Relaxed structures from a DFT study of Re on Pt's site at the 1/2⟨110⟩ 60° dislocation in Pt (Fm-3m)

They can include metastable forms and reference structures, such as a clean host or a free molecule. Learned potentials proposed many of the starting structures, and made any amorphous part.

The defect in the dipole's cell (Pt629Re), relaxed in PBEsol with the first 426 atoms held:
630
Lattice="42.2779 0 -0.6929 1.1936 27.1104 0.6847 0 0 8.3149" pbc="T T T"
Pt 24.826 0.915 -0.37
Pt 19.886 1.14 -0.294
Pt 26.504 3.087 -0.287
Pt 14.929 1.365 -0.198
Pt 28.166 5.28 -0.194
Pt 23.306 5.441 -0.23
Pt 25.012 7.633 -0.173
Pt 39.349 7.726 -0.17
Pt 31.406 2.979 -0.138
Pt 41.211 3.319 -0.053
Pt 33.006 5.25 -0.098
Pt 37.839 5.403 -0.083
Pt 29.799 7.508 -0.136
Pt 34.577 7.553 -0.115
Pt 26.667 9.852 -0.117
Pt 36.293 3.096 -0.031
Pt 23.578 12.271 -0.046
Pt 20.491 14.74 0.061
Pt 22.11 16.962 0.119
Pt 6.497 8.136 0.16
Pt 23.827 19.183 0.162
Pt 19.104 19.406 0.208
Pt 20.867 21.591 0.25
Pt 3.283 10.302 0.276
Pt 22.611 23.738 0.27
Pt 24.325 25.874 0.278
Pt 1.832 7.935 0.397
Pt 19.376 26.111 0.375
Pt 3.902 3.552 0.641
Pt 0.425 5.613 0.55
Pt 2.385 1.282 0.67
Pt 5.384 5.79 0.67
Pt 7.409 1.505 0.841
Pt 27.291 0.828 1.023
Pt 22.359 1.022 1.047
Pt 17.409 1.259 1.143
Pt 24.053 3.176 1.091
Pt 12.444 1.446 1.191
Pt 28.954 3.017 1.151
Pt 19.124 3.394 1.151
Pt 9.064 3.68 1.159
Pt 30.59 5.237 1.244
Pt 25.738 5.352 1.16
Pt 20.866 5.542 1.173
Pt 15.929 5.752 1.247
Pt 27.405 7.556 1.227
Pt 22.625 7.728 1.214
Pt 41.734 7.829 1.162
Pt 33.849 3.011 1.324
Pt 14.135 3.605 1.255
Pt 35.419 5.313 1.308
Pt 40.266 5.507 1.277
Pt 10.762 5.854 1.346
Pt 32.19 7.507 1.269
Pt 36.963 7.631 1.253
Pt 17.899 7.949 1.26
Pt 13.284 8.148 1.343
Pt 24.306 9.941 1.27
Pt 19.616 10.17 1.302
Pt 25.925 12.167 1.324
Pt 42.171 1.156 1.377
Pt 38.747 3.204 1.353
Pt 8.763 8.133 1.436
Pt 14.958 10.408 1.369
Pt 21.236 12.392 1.36
Pt 16.558 12.638 1.411
Pt 22.828 14.614 1.423
Pt 2.049 26.11 1.411
Pt 7.009 26.345 1.436
Pt 10.299 10.499 1.458
Pt 11.866 12.784 1.473
Pt 18.149 14.861 1.467
Pt 13.451 15.044 1.499
Pt 8.742 15.061 1.545
Pt 19.773 17.083 1.526
Pt 15.062 17.283 1.539
Pt 10.327 17.362 1.539
Pt 7.154 19.589 1.536
Pt 3.893 21.74 1.505
Pt 8.726 21.892 1.52
Pt 5.439 24.047 1.453
Pt 5.625 10.413 1.583
Pt 7.17 12.741 1.56
Pt 4.032 14.919 1.631
Pt 5.595 17.263 1.58
Pt 21.477 19.298 1.577
Pt 16.719 19.502 1.596
Pt 11.931 19.631 1.558
Pt 23.322 21.483 1.603
Pt 13.566 21.857 1.617
Pt 25.098 23.625 1.606
Pt 10.327 24.161 1.561
Pt 4.186 8.041 1.68
Pt 0.937 10.184 1.742
Pt 2.468 12.557 1.679
Pt 18.426 21.693 1.653
Pt 20.14 23.853 1.695
Pt 15.229 24.049 1.711
Pt 21.849 25.993 1.715
Pt 11.971 26.372 1.709
Pt 16.908 26.219 1.792
Pt 2.878 5.714 1.933
Pt 1.406 3.435 2.005
Pt 4.893 1.414 2.082
Pt 6.46 3.672 2.175
Pt 24.826 0.915 2.402
Pt 19.886 1.14 2.478
Pt 9.943 1.492 2.474
Pt 26.504 3.087 2.484
Pt 21.594 3.28 2.498
Pt 23.306 5.441 2.541
Pt 14.929 1.365 2.573
Pt 31.406 2.979 2.634
Pt 16.637 3.508 2.587
Pt 28.166 5.28 2.577
Pt 18.411 5.65 2.59
Pt 8.079 5.824 2.644
Pt 29.799 7.508 2.636
Pt 25.012 7.633 2.599
Pt 39.349 7.726 2.602
Pt 20.252 7.835 2.617
Pt 36.293 3.096 2.741
Pt 41.211 3.319 2.719
Pt 11.615 3.668 2.662
Pt 33.006 5.25 2.674
Pt 37.839 5.403 2.688
Pt 13.394 5.828 2.683
Pt 34.577 7.553 2.657
Pt 15.576 8.061 2.684
Pt 26.667 9.852 2.654
Pt 21.955 10.049 2.667
Pt 17.285 10.295 2.717
Pt 23.578 12.271 2.726
Pt 11.017 8.177 2.773
Pt 12.629 10.482 2.798
Pt 18.898 12.518 2.77
Pt 14.214 12.732 2.826
Pt 20.491 14.74 2.833
Pt 2.986 23.939 2.84
Pt 4.534 26.236 2.789
Pt 6.497 8.136 2.932
Pt 7.97 10.47 2.898
Pt 9.519 12.784 2.899
Pt 15.803 14.967 2.87
Pt 11.096 15.078 2.904
Pt 22.11 16.962 2.891
Pt 17.423 17.193 2.923
Pt 7.96 17.331 2.938
Pt 12.695 17.344 2.923
Pt 23.827 19.183 2.934
Pt 4.767 19.512 2.939
Pt 9.541 19.634 2.925
Pt 6.312 21.83 2.886
Pt 11.142 21.902 2.95
Pt 7.883 24.131 2.87
Pt 9.486 26.403 2.935
Pt 3.283 10.302 3.048
Pt 4.817 12.664 3.001
Pt 6.387 15.004 2.968
Pt 19.104 19.406 2.98
Pt 14.325 19.58 2.967
Pt 20.867 21.591 3.021
Pt 15.994 21.783 3.035
Pt 22.611 23.738 3.042
Pt 12.779 24.121 3.044
Pt 24.325 25.874 3.05
Pt 17.681 23.958 3.103
Pt 19.376 26.111 3.147
Pt 1.832 7.935 3.169
Pt 14.443 26.308 3.173
Pt 0.425 5.613 3.322
Pt 2.385 1.282 3.441
Pt 3.902 3.552 3.412
Pt 5.385 5.79 3.442
Pt 7.409 1.505 3.613
Pt 27.291 0.828 3.794
Pt 22.359 1.022 3.818
Pt 17.409 1.259 3.915
Pt 28.954 3.017 3.923
Pt 24.053 3.176 3.863
Pt 19.124 3.394 3.923
Pt 9.064 3.68 3.931
Pt 25.738 5.352 3.931
Pt 20.866 5.543 3.944
Pt 41.734 7.829 3.933
Pt 12.444 1.446 3.963
Pt 14.135 3.605 4.027
Pt 30.59 5.237 4.016
Pt 40.266 5.507 4.048
Pt 15.929 5.752 4.018
Pt 32.19 7.507 4.04
Pt 27.405 7.556 3.998
Pt 36.963 7.631 4.025
Pt 22.625 7.728 3.986
Pt 17.9 7.949 4.032
Pt 24.306 9.941 4.042
Pt 42.171 1.156 4.149
Pt 33.849 3.011 4.096
Pt 38.747 3.204 4.125
Pt 35.419 5.313 4.079
Pt 10.763 5.854 4.118
Pt 13.284 8.148 4.114
Pt 19.616 10.17 4.074
Pt 14.958 10.408 4.14
Pt 25.925 12.167 4.095
Pt 21.236 12.392 4.132
Pt 8.763 8.133 4.208
Pt 10.299 10.499 4.23
Pt 16.558 12.638 4.183
Pt 11.866 12.784 4.245
Pt 22.828 14.614 4.195
Pt 18.149 14.861 4.239
Pt 5.439 24.047 4.225
Pt 2.049 26.11 4.182
Pt 7.009 26.345 4.208
Pt 7.17 12.741 4.331
Pt 13.451 15.044 4.271
Pt 8.742 15.061 4.316
Pt 19.773 17.083 4.298
Pt 15.062 17.283 4.311
Pt 10.327 17.362 4.311
Pt 21.477 19.298 4.349
Pt 7.153 19.589 4.308
Pt 11.931 19.631 4.33
Pt 3.893 21.74 4.277
Pt 8.726 21.892 4.292
Pt 10.327 24.161 4.332
Pt 5.625 10.413 4.355
Pt 2.468 12.557 4.45
Pt 4.032 14.919 4.403
Pt 5.595 17.263 4.352
Pt 16.719 19.502 4.367
Pt 23.322 21.483 4.375
Pt 18.426 21.693 4.425
Pt 13.566 21.857 4.389
Pt 25.097 23.625 4.377
Pt 4.186 8.041 4.452
Pt 0.937 10.184 4.514
Pt 20.14 23.853 4.467
Pt 15.229 24.049 4.482
Pt 21.849 25.992 4.487
Pt 11.971 26.372 4.48
Pt 16.908 26.219 4.564
Pt 2.878 5.714 4.705
Pt 1.406 3.435 4.777
Pt 4.894 1.414 4.854
Pt 6.46 3.672 4.947
Pt 24.826 0.915 5.174
Pt 19.886 1.14 5.25
Pt 9.943 1.492 5.246
Pt 14.929 1.365 5.345
Pt 26.504 3.087 5.256
Pt 21.594 3.28 5.27
Pt 28.166 5.28 5.349
Pt 23.306 5.441 5.313
Pt 31.406 2.979 5.406
Pt 16.638 3.508 5.359
Pt 11.615 3.668 5.433
Pt 33.006 5.25 5.445
Pt 18.412 5.65 5.362
Pt 8.079 5.824 5.416
Pt 29.799 7.508 5.408
Pt 25.012 7.633 5.37
Pt 34.577 7.553 5.428
Pt 39.349 7.726 5.373
Pt 20.252 7.835 5.389
Pt 26.667 9.852 5.426
Pt 21.955 10.049 5.439
Pt 36.293 3.096 5.513
Pt 41.211 3.319 5.491
Pt 37.839 5.403 5.46
Pt 13.394 5.828 5.455
Pt 15.576 8.061 5.456
Pt 11.017 8.177 5.545
Pt 17.285 10.295 5.489
Pt 23.578 12.271 5.498
Pt 18.898 12.518 5.542
Pt 12.629 10.482 5.569
Pt 14.214 12.732 5.597
Pt 20.491 14.74 5.604
Pt 15.803 14.967 5.641
Pt 2.986 23.939 5.612
Pt 7.883 24.131 5.642
Pt 4.534 26.236 5.56
Pt 6.497 8.136 5.703
Pt 7.97 10.47 5.67
Pt 9.519 12.784 5.67
Pt 6.387 15.004 5.739
Pt 11.096 15.078 5.675
Pt 22.11 16.962 5.663
Pt 17.423 17.193 5.695
Pt 7.96 17.331 5.71
Pt 12.695 17.344 5.695
Pt 23.827 19.183 5.705
Pt 4.767 19.512 5.711
Pt 9.541 19.634 5.697
Pt 14.325 19.58 5.739
Pt 6.312 21.83 5.658
Pt 11.142 21.902 5.722
Pt 9.486 26.403 5.706
Pt 3.283 10.302 5.819
Pt 4.817 12.664 5.772
Pt 19.104 19.406 5.751
Pt 20.867 21.591 5.793
Pt 15.994 21.783 5.807
Pt 22.61 23.738 5.813
Pt 12.779 24.121 5.815
Pt 24.325 25.874 5.822
Pt 1.832 7.935 5.94
Pt 17.68 23.958 5.875
Pt 19.376 26.111 5.919
Pt 14.443 26.308 5.944
Pt 0.425 5.613 6.093
Pt 2.385 1.282 6.213
Pt 3.902 3.552 6.184
Pt 5.385 5.79 6.213
Pt 7.409 1.505 6.384
Pt 27.291 0.828 6.566
Pt 22.359 1.022 6.59
Pt 24.053 3.176 6.634
Pt 17.409 1.259 6.687
Pt 12.444 1.446 6.735
Pt 28.954 3.017 6.695
Pt 19.124 3.394 6.695
Pt 9.064 3.68 6.702
Pt 25.738 5.352 6.703
Pt 20.866 5.543 6.716
Pt 41.734 7.829 6.705
Pt 14.135 3.605 6.798
Pt 30.59 5.237 6.788
Pt 40.266 5.507 6.82
Pt 15.929 5.752 6.79
Pt 32.19 7.507 6.812
Pt 27.405 7.556 6.77
Pt 36.963 7.631 6.797
Pt 22.625 7.728 6.758
Pt 17.9 7.949 6.803
Pt 24.306 9.941 6.814
Pt 19.616 10.17 6.846
Pt 42.171 1.156 6.921
Pt 33.849 3.011 6.867
Pt 38.747 3.204 6.897
Pt 35.419 5.313 6.851
Pt 10.762 5.854 6.889
Pt 13.284 8.148 6.886
Pt 14.958 10.408 6.912
Pt 25.925 12.167 6.867
Pt 21.236 12.392 6.904
Pt 8.763 8.133 6.98
Pt 10.299 10.499 7.002
Pt 16.558 12.638 6.954
Pt 11.866 12.784 7.017
Pt 22.828 14.614 6.966
Pt 18.149 14.861 7.011
Pt 13.451 15.044 7.042
Pt 3.893 21.74 7.048
Pt 5.439 24.047 6.996
Pt 2.049 26.11 6.954
Pt 7.009 26.345 6.979
Pt 5.625 10.413 7.126
Pt 7.17 12.741 7.103
Pt 8.742 15.061 7.088
Pt 19.773 17.083 7.07
Pt 5.595 17.263 7.123
Pt 15.062 17.283 7.083
Pt 10.327 17.362 7.083
Pt 21.477 19.298 7.12
Pt 16.719 19.502 7.139
Pt 7.153 19.589 7.08
Pt 11.931 19.631 7.101
Pt 23.322 21.483 7.147
Pt 8.726 21.892 7.063
Pt 25.097 23.625 7.149
Pt 10.327 24.161 7.104
Pt 4.186 8.041 7.224
Pt 2.468 12.557 7.222
Pt 4.032 14.919 7.174
Pt 18.426 21.693 7.196
Pt 13.566 21.857 7.16
Pt 20.14 23.853 7.239
Pt 0.937 10.184 7.286
Pt 15.229 24.049 7.254
Pt 21.849 25.992 7.259
Pt 16.908 26.219 7.336
Pt 11.971 26.372 7.252
Pt 1.406 3.435 7.549
Pt 2.878 5.714 7.477
Pt 4.893 1.414 7.625
Pt 6.46 3.672 7.718
Pt 9.943 1.492 8.018
Pt 21.594 3.28 8.042
Pt 16.637 3.508 8.131
Pt 18.411 5.65 8.134
Pt 11.615 3.668 8.205
Pt 8.079 5.824 8.187
Pt 13.393 5.828 8.227
Pt 20.252 7.835 8.16
Pt 15.576 8.061 8.227
Pt 21.955 10.049 8.211
Pt 11.017 8.177 8.317
Pt 17.285 10.295 8.261
Pt 12.629 10.482 8.341
Pt 18.898 12.518 8.314
Pt 4.533 26.236 8.332
Pt 7.97 10.47 8.442
Pt 14.214 12.732 8.369
Pt 9.519 12.784 8.442
Pt 15.803 14.967 8.413
Pt 11.096 15.078 8.447
Pt 6.312 21.83 8.429
Pt 2.986 23.939 8.384
Pt 7.883 24.131 8.414
Pt 4.817 12.664 8.544
Pt 6.387 15.004 8.511
Pt 17.423 17.193 8.467
Pt 7.96 17.331 8.482
Pt 12.695 17.344 8.467
Pt 4.767 19.512 8.483
Pt 9.541 19.634 8.468
Pt 14.325 19.58 8.511
Pt 11.142 21.902 8.493
Pt 9.485 26.403 8.478
Pt 15.994 21.783 8.578
Pt 17.68 23.958 8.647
Pt 12.779 24.121 8.587
Pt 14.443 26.308 8.716
Pt 29.76 0.766 -0.287
Pt 40.86 10.074 -0.263
Pt 42.397 12.442 -0.333
Pt 39.258 14.589 -0.254
Pt 36.135 9.885 -0.159
Pt 37.695 12.236 -0.206
Pt 31.405 9.776 -0.117
Pt 28.276 12.091 -0.077
Pt 32.988 12.082 -0.124
Pt 29.86 14.348 -0.054
Pt 34.557 14.419 -0.138
Pt 34.724 0.798 -0.012
Pt 39.687 1.035 0.012
Pt 25.168 14.496 0.01
Pt 31.422 16.631 -0.038
Pt 26.766 16.728 0.052
Pt 28.44 18.989 0.077
Pt 31.035 21.273 0.066
Pt 25.814 21.385 0.176
Pt 27.608 23.529 0.165
Pt 29.294 25.687 0.231
Pt 32.687 23.46 0.258
Pt 34.324 25.64 0.581
Pt 36.36 21.389 0.77
Pt 37.845 23.602 0.791
Pt 42.801 23.823 0.783
Pt 39.355 25.866 0.756
Pt 41.312 21.526 0.881
Pt 39.895 19.207 1.033
Pt 40.047 12.33 1.118
Pt 41.604 14.701 1.065
Pt 38.436 16.855 1.144
Pt 38.499 9.968 1.18
Pt 35.345 12.151 1.225
Pt 36.905 14.503 1.189
Pt 35.241 19.036 1.197
Pt 32.246 0.741 1.26
Pt 29.035 9.793 1.27
Pt 33.772 9.813 1.254
Pt 30.633 12.058 1.289
Pt 32.206 14.352 1.294
Pt 33.75 16.668 1.301
Pt 37.202 0.909 1.407
Pt 27.512 14.403 1.366
Pt 29.092 16.655 1.394
Pt 30.706 18.956 1.414
Pt 24.439 16.837 1.475
Pt 26.146 19.074 1.507
Pt 28.366 21.31 1.506
Pt 30.135 23.464 1.526
Pt 2.384 19.417 1.589
Pt 33.669 21.321 1.551
Pt 26.807 25.768 1.619
Pt 0.869 17.068 1.686
Pt 31.788 25.654 1.721
Pt 35.274 23.489 2.027
Pt 36.845 25.735 2.118
Pt 41.842 25.986 2.125
Pt 40.332 23.705 2.195
Pt 42.288 19.311 2.341
Pt 38.856 21.427 2.274
Pt 42.397 12.441 2.438
Pt 29.76 0.769 2.487
Pt 40.858 10.074 2.509
Pt 39.25 14.588 2.515
Pt 40.787 16.96 2.451
Pt 37.523 19.111 2.522
Pt 36.135 9.883 2.612
Pt 32.99 12.081 2.648
Pt 37.699 12.216 2.564
Pt 34.558 14.406 2.634
Pt 36.092 16.748 2.61
Pt 31.405 9.777 2.654
Pt 28.278 12.091 2.694
Pt 29.857 14.35 2.719
Pt 31.418 16.636 2.731
Pt 32.979 19.002 2.729
Pt 34.725 0.799 2.761
Pt 39.685 1.033 2.784
Pt 25.168 14.496 2.781
Pt 26.764 16.726 2.823
Pt 28.427 18.99 2.85
Pt 30.993 21.276 2.839
Pt 25.809 21.383 2.946
Pt 1.468 21.637 2.918
Pt 27.605 23.528 2.935
Pt 3.23 17.173 3.011
Pt 32.67 23.471 3.033
Pt 29.292 25.687 3.002
Pt 1.677 14.813 3.077
Pt 34.324 25.645 3.356
Pt 36.34 21.362 3.526
Pt 39.351 25.861 3.528
Pt 41.305 21.523 3.649
Pt 37.834 23.592 3.563
Pt 42.797 23.821 3.556
Pt 41.604 14.701 3.833
Pt 39.891 19.206 3.799
Pt 40.048 12.329 3.889
Pt 38.435 16.848 3.92
Pt 32.247 0.738 4.033
Pt 29.035 9.792 4.042
Pt 33.772 9.813 4.027
Pt 38.499 9.967 3.958
Pt 35.345 12.148 3.998
Pt 36.905 14.498 3.969
Pt 30.633 12.058 4.061
Pt 27.511 14.402 4.138
Pt 32.206 14.353 4.065
Pt 33.742 16.672 4.054
Pt 35.214 19.028 4.07
Pt 37.199 0.908 4.179
Pt 29.092 16.654 4.167
Pt 24.439 16.837 4.247
Pt 30.712 18.95 4.175
Pt 26.147 19.074 4.283
Pt 28.345 21.309 4.279
Pt 33.64 21.329 4.309
Pt 30.127 23.465 4.3
Pt 2.385 19.417 4.364
Pt 26.807 25.768 4.391
Pt 0.867 17.068 4.457
Pt 31.788 25.649 4.494
Pt 35.279 23.47 4.799
Pt 36.846 25.727 4.892
Pt 41.838 25.984 4.896
Pt 38.839 21.419 5.045
Pt 40.315 23.699 4.968
Pt 42.272 19.313 5.111
Pt 42.397 12.442 5.21
Pt 40.79 16.959 5.22
Pt 29.761 0.765 5.259
Pt 40.86 10.074 5.281
Pt 37.695 12.234 5.334
Pt 39.257 14.587 5.284
Pt 37.517 19.099 5.308
Pt 31.405 9.776 5.425
Pt 36.135 9.884 5.385
Pt 32.987 12.082 5.421
Pt 34.555 14.415 5.407
Pt 36.076 16.778 5.399
Pt 34.724 0.796 5.533
Pt 28.276 12.091 5.465
Pt 29.86 14.348 5.491
Pt 31.422 16.636 5.502
Pt 32.986 19.019 5.537
Pt 39.686 1.034 5.554
Pt 25.168 14.496 5.553
Pt 26.766 16.729 5.595
Pt 28.443 18.989 5.619
Pt 30.972 21.274 5.609
Pt 25.807 21.384 5.719
Pt 1.464 21.635 5.69
Pt 27.604 23.528 5.709
Pt 1.677 14.814 5.849
Pt 3.229 17.172 5.782
Pt 32.681 23.447 5.814
Pt 29.292 25.686 5.775
Pt 34.324 25.635 6.126
Pt 36.292 21.276 6.31
Pt 37.819 23.573 6.34
Pt 42.797 23.823 6.326
Pt 39.352 25.865 6.299
Pt 41.304 21.528 6.419
Pt 41.605 14.702 6.607
Pt 39.892 19.206 6.572
Pt 38.497 9.974 6.726
Pt 40.046 12.33 6.661
Pt 36.906 14.5 6.739
Pt 38.454 16.838 6.69
Pt 32.247 0.737 6.803
Pt 29.033 9.789 6.813
Pt 33.772 9.814 6.798
Pt 30.628 12.05 6.833
Pt 35.342 12.15 6.77
Pt 32.207 14.352 6.837
Pt 33.753 16.698 6.83
Re 35.249 18.93 6.788
Pt 27.512 14.403 6.909
Pt 29.093 16.653 6.937
Pt 37.201 0.908 6.95
Pt 24.44 16.838 7.018
Pt 30.706 18.953 6.957
Pt 26.15 19.075 7.052
Pt 2.38 19.417 7.134
Pt 28.354 21.307 7.052
Pt 33.695 21.257 7.089
Pt 30.131 23.459 7.075
Pt 0.868 17.07 7.229
Pt 26.807 25.768 7.163
Pt 31.792 25.643 7.263
Pt 35.276 23.467 7.558
Pt 40.329 23.71 7.736
Pt 36.844 25.728 7.659
Pt 41.843 25.988 7.668
Pt 38.866 21.435 7.818
Pt 42.272 19.314 7.884
Pt 40.793 16.96 7.997
Pt 37.517 19.134 8.039
Pt 36.087 16.8 8.137
Pt 32.986 18.973 8.258
Pt 1.465 21.636 8.46
Pt 1.677 14.814 8.62
Pt 3.23 17.173 8.553
